Calculated properties

At the vdW-DF2 level, SiCl4 adsorbed on Ru(0001), with a quarter layer of O in hcp hollows (2×2) (coverage 0.99 per nm², reacted: split into SiCl2 (on O and Ru) and 2 × Cl (on Ru), 2 Si-Cl bonds opened) (remark: not checked against measurements; other products may be lower) shows a reactive adsorption energy from the gas (negative if exothermic) of -1.57 eV. At the HSE06+D3(BJ)//r²SCAN+rVV10 level, a single Co adatom on α-cristobalite SiO2(101) with 4.9 F per nm² (unreacted adsorbed state) (remark: the same calculation in r2SCAN+rVV10 missed its lab check) shows a binding energy against the free atom (positive if bound) of 0.08 eV.